Computed values

the (100) IrCuLaGe<sub>2</sub> surface in I-4m2, no. 119 (6.3 Å film) was studied in r2SCAN+SOC, where its density of states within about 0.2 eV of the Fermi energy equals 0.470 states/eV per atom.
the (11-20) AlPd<sub>6</sub>Ba<sub>2</sub>Sb surface in R-3m, no. 166 (13.7 Å film) was studied in r2SCAN+SOC (remark: doubtful: the cells may differ in a second way, such as a distortion that only some of them made, so their differences needn't come from the stated change), where its density of states within about 0.2 eV of the Fermi energy equals 0.419 states/eV per atom.
An isolated sheet of NbAsSe<sub>5</sub> in P2<sub>1</sub>/m, no. 11 (1 layer) was studied in rev-vdW-DF2, where its density of states within about 0.2 eV of the Fermi energy equals 0.388 states/eV per atom.
Within HSE06 hybrid DFT, the (001) AlFe<sub>2</sub> surface in I4<sub>1</sub>/amd, no. 141 (11.2 Å film) is found to have a density of states within about 0.2 eV of the Fermi energy of 0.327 states/eV per atom, a spin polarisation of the electronic states near the Fermi level of -13.88 % and a largest atomic spin magnetic moment of 2.972 Bohr magnetons.
Within HSE06 hybrid DFT, the (110) ordered Mg<sub>0.5</sub>Zn<sub>2.5</sub>Hf<sub>2</sub> surface in P4/mmm, no. 123 (6.9 Å film) is found to have a density of states within about 0.2 eV of the Fermi energy of 0.464 states/eV per atom.
Within HSE06 hybrid DFT, the (100) surface of LaYbO3 in Pnma (9.0 Å film) is found to have a density of states within about 0.2 eV of the Fermi energy of 0.592 states/eV per atom.
the (311) fcc Pd surface (8.2 Å film) was studied in r2SCAN meta-GGA, where its density of states within about 0.2 eV of the Fermi energy equals 1.980 states/eV per atom.
Within r2SCAN meta-GGA, a (001) film of LaCoGe2 (about 8 Å thick, with Ni for the outermost Co) is found to have a density of states within about 0.2 eV of the Fermi energy of 0.549 states/eV per atom.
Cr<sub>2</sub>V in Cmcm, no. 63 was studied in DFT-LDA, where its density of states within about 0.2 eV of the Fermi energy equals 0.535 states/eV per atom.
Within vdW-DF3-opt2, Pd2P in Fm-3m is found to have a density of states within about 0.2 eV of the Fermi energy of 0.688 states/eV per atom and an avg. Fermi velocity v<sub>F</sub> of 5.648 10⁵ m/s.
Within r2SCAN meta-GGA, the (100) Ir<sub>2</sub>SrGe<sub>2</sub> surface in I4/mmm, no. 139 (4.2 Å film) (remark: doubtful) is found to have a density of states within about 0.2 eV of the Fermi energy of 0.495 states/eV per atom.
Within BEEF-vdW, the (010) AuPdCs<sub>2</sub>O<sub>4</sub> surface in Amm2, no. 38 (13.0 Å film) is found to have a density of states within about 0.2 eV of the Fermi energy of 0.750 states/eV per atom.